Al1 Cu1 P2 S6 in P2_1/c, #14 was studied in HSE06 hybrid DFT, where its computed band-gap energy equals 3.30 eV.
Within r²SCAN+rVV10, As16 Co1 Sb16 Sn16 Zn15 in P1, #1 is found to have a computed band-gap energy of 0.28 eV.
Within r2SCAN meta-GGA, a (001) slab of Br24 Ca1 Cs16 Hg7 I8 in Cm, #8 is found to have a surface energy per unit area of 0.07 J/m^2.
Cl6 Ni1 Sn1 in P-31c, #163 was studied in r²SCAN+rVV10, where its elastic shear modulus equals 12 GPa and its Young modulus equals 31 GPa.
Within r²SCAN+U, Bi16 Ni7 O48 Zn1 in C2/m, #12 is found to have an elastic shear modulus of 65 GPa and a Young modulus of 171 GPa.
Within r2SCAN meta-GGA, a (310) slab of C3 La2 N6 in C2/c, #15 is found to have a surface energy per unit area of 0.70 J/m^2.
A (111) slab of cubic Laves phase YIr2 was studied in DFT (PBEsol), where its work function Φ equals 3.12 eV.
Within r2SCAN meta-GGA, Ti2Si in P-62m is found to have a B_0 of 147 GPa.
Within r2SCAN meta-GGA, a (111) slab of Bi1 La7 N16 O8 Ta8 in Fmm2, #42 (remark: may be polar) is found to have a surface energy per unit area of 1.53 J/m^2.
Within r2SCAN meta-GGA, interstitial B in Sr4Bi6O19 in I23 is found to have an effective volume of one added boron atom of 14.8 Å^3 and a change in total cell magnetisation on addition of one boron atom of 0.00 Bohr magnetons.
Na2 O9 Te4 in P-1, #2 was studied in r2SCAN meta-GGA, where its density equals 4.96 g/cm³, its energy relative to competing phases equals -12 meV per atom and its E_coh equals 3.76 eV per atom.
Nb2PdIn in Pmma was studied in r2SCAN meta-GGA, where its total magnetic moment per atom equals 0.00 μ_B/atom.
A (001) slab of Ba1 Nb2 O7 Rb2 in I4/mmm, #139 was studied in r2SCAN meta-GGA, where its surface energy per unit area equals 0.16 J/m^2.
A (11-22) slab of Hf2 Ir1 Mn3 in P6_3/mmc, #194 was studied in r2SCAN meta-GGA, where its surface energy per unit area equals 2.18 J/m^2.
Within HSE06 hybrid DFT, Au1 O8 Ta3 in P2_1/c, #14 is found to have a computed minimum direct band gap of 2.76 eV and a computed band gap with SOC of 2.54 eV.
Within r²SCAN+rVV10, the (010) surface of β-SnS in Cmcm is found to have an ionization potential (IP) of 4.33 eV. In experiments on SnS (Pnma), the ionisation energy is 4.71 eV (single crystal, 300 K, XPS).
tetragonal BaO2 in I4/mmm (start: r²SCAN, carriers: holes) was studied in G₀W₀@r²SCAN, where its hole mass m_h at the G_0W_0 level (min. over directions) equals 1.34 m_0, its maximum directional hole effective mass (G₀W₀) equals 5.73 m_0, its assured hole density-of-states effective mass (G0W0) equals 3.53 m_0, its p-type Fermi surface complexity factor N_v*K* from G0W0 equals 1.8 and its assured G₀W₀ valence-band complexity factor equals 1.8.
A (111) slab of Fe5 O14 Sr5 in C2/m, #12 was studied in r2SCAN meta-GGA, where its surface energy per unit area equals 1.12 J/m^2.
Ba17 Cr12 Na1 S36 in C2, #5 was studied in HSE06 hybrid DFT, where its computed band-gap energy equals 0.00 eV.
Zn as a dilute alloying solute in B2 RuSi was studied in r2SCAN meta-GGA, where its enthalpy of solution of Zn equals -1.18 eV, its solution enthalpy ΔH_sol of Zn at the solid solubility limit equals -0.50 eV and its change in crystal volume on incorporating a single zinc impurity equals 0.3 Å^3.
B2 La1 Ni2 in I4/mmm, #139 was studied in r2SCAN meta-GGA, where its surface energy of the most stable facet and termination equals 0.48 J/m^2 and its WF of the most easily formed facet in its most stable termination equals 2.94 eV.
Y4Ga2O9 in P21/c was studied in r2SCAN meta-GGA, where its elastic shear modulus equals 63 GPa and its Young modulus equals 163 GPa.
Ca2LaIr in Pnma was studied in r²SCAN+rVV10, where its computed band-gap energy equals 0.00 eV.
Within r2SCAN meta-GGA, H_i in O2 Pb1 Zr2 in I4/mmm, #139 is found to have a binding energy for single-H insertion of 0.20 eV, an effective volume of one added hydrogen atom of 2.9 Å^3 and a change in total cell magnetisation on addition of one hydrogen atom of 0.00 Bohr magnetons.